the gas-phase reaction Ti(tBu)(OMe)3 → Ti(OMe)3 + tBu was studied in PBE0-D3(BJ), where its Ti-C bond distance to the departing ligand in the reactant complex equals 2.094 Å, its total Wiberg-Mayer bond order to the leaving ligand equals 0.78, its relaxed bond force constant k_relaxed for the bond that dissociates equals 183 N/m, its Bader charge of the leaving ligand in the reactant equals -0.40 e and its D_e to unrelaxed fragments equals 250 kJ mol⁻¹. the gas-phase reaction Ti(CH2Ph)(NMe2)3 → Ti(NMe2)3 + CH2Ph was studied in PBE0-D3(BJ), where its Ti-C bond distance to the departing ligand in the reactant complex equals 2.139 Å, its total Wiberg-Mayer bond order to the leaving ligand equals 0.67, its relaxed bond force constant k_relaxed for the bond that dissociates equals 157 N/m, its Bader charge of the leaving ligand in the reactant equals -0.56 e and its D_e to unrelaxed fragments equals 305 kJ mol⁻¹. Within PBE0-D3(BJ), the gas-phase reaction TiMe(NMe2)3 → Ti(NMe2)3 + Me is found to have a Ti-C bond distance to the departing ligand in the reactant complex of 2.110 Å, a total Wiberg-Mayer bond order to the leaving ligand of 0.78, a relaxed bond force constant k_relaxed for the bond that dissociates of 176 N/m, a Bader charge of the leaving ligand in the reactant of -0.55 e and a D_e to unrelaxed fragments of 332 kJ mol⁻¹. Within PBE0-D3(BJ), the gas-phase reaction Ti(NMe2)3(dmp) → Ti(NMe2)3 + dmp (dmp: 3-dimethylaminopropyl) is found to have a Ti-C bond distance to the departing ligand in the reactant complex of 2.134 Å, a Ti-N bond distance to the departing ligand in the reactant complex of 2.515 Å, a total Wiberg-Mayer bond order to the leaving ligand of 0.97, a Bader charge of the leaving ligand in the reactant of -0.48 e and a D_e to unrelaxed fragments of 375 kJ mol⁻¹. the gas-phase reaction TiF4(CO) → TiF4 + CO was studied in PBE0-D3(BJ), where its Ti-C bond distance to the departing ligand in the reactant complex equals 2.732 Å, its total Wiberg-Mayer bond order to the leaving ligand equals 0.15, its relaxed bond force constant k_relaxed for the bond that dissociates equals 10 N/m, its Bader charge of the leaving ligand in the reactant equals 0.04 e and its D_e to unrelaxed fragments equals 26 kJ mol⁻¹. the gas-phase reaction TiEt3 → TiEt2 + Et was studied in PBE0-D3(BJ), where its Ti-C bond distance to the departing ligand in the reactant complex equals 2.090 Å, its total Wiberg-Mayer bond order to the leaving ligand equals 0.84, its relaxed bond force constant k_relaxed for the bond that dissociates equals 169 N/m, its Bader charge of the leaving ligand in the reactant equals -0.54 e and its D_e to unrelaxed fragments equals 283 kJ mol⁻¹.